First-principles data

We ran r²SCAN on K3VO(CO3)(O2)2 (Cm) and found that its Raman shift of the strongest line is 497 cm⁻¹, its area fraction of the most intense Raman line in per cent is 15, its Raman efficiency of the strongest peak is 50 ×10⁻⁹ per cm per sr, its sum of the scattering efficiencies of all Raman lines is 350 ×10⁻⁹ per cm per sr and its average ion-clamped dielectric constant is 2.55.

When beta-zinc molybdate is calculated with r²SCAN, the Raman shift of the strongest line is 879 cm⁻¹, the area fraction of the most intense Raman line in per cent is 39, the Raman efficiency of the strongest peak is 1900 ×10⁻⁹ per cm per sr, the sum of the scattering efficiencies of all Raman lines is 4900 ×10⁻⁹ per cm per sr and the average ion-clamped dielectric constant is 5.47.

When Ga6La4O15 (Ima2) is calculated with r²SCAN, the Raman shift of the strongest line is 523 cm⁻¹, the area fraction of the most intense Raman line in per cent is 7, the Raman efficiency of the strongest peak is 24 ×10⁻⁹ per cm per sr, the sum of the scattering efficiencies of all Raman lines is 360 ×10⁻⁹ per cm per sr and the average ion-clamped dielectric constant is 3.85.

We ran r²SCAN on Bi6Sr4O19 (I23) and found that its Raman shift of the strongest line is 539 cm⁻¹, its area fraction of the most intense Raman line in per cent is 28, its Raman efficiency of the strongest peak is 1100 ×10⁻⁹ per cm per sr, its sum of the scattering efficiencies of all Raman lines is 3700 ×10⁻⁹ per cm per sr and its average ion-clamped dielectric constant is 4.47.